{"compound": "clean Ge(100)-p(2×2) with buckled dimers vs. amorphous SiO2 with 4.1 OH/nm²", "system": "initial uptake of methylsilane with no inhibitor, precursor at 10 Pa", "method": "transition-state theory on rev-vdW-DF2//r2SCAN+rVV10 (no better than guessing on published processes)", "remark": "this method missed its lab check on sticking probabilities; first steps on ideal surfaces, not a film's selectivity; one patch of a glass that a learned potential made; the limits are for a further step that takes 1 s or no time; the slab has a lower form; this approach missed its lab check on selectivity", "lower limit of log10 of the uptake rate on bare Ge over that on SiO2 (400 °C)": 4.3, "lower limit of log10 of the uptake rate on bare Ge over that on SiO2 (500 °C)": 2.2, "lower limit of log10 of the uptake rate on bare Ge over that on SiO2 (600 °C)": 0.7, "upper limit of log10 of the uptake rate on bare Ge over that on SiO2 (400 °C)": 5.6, "upper limit of log10 of the uptake rate on bare Ge over that on SiO2 (500 °C)": 5.0, "upper limit of log10 of the uptake rate on bare Ge over that on SiO2 (600 °C)": 4.6}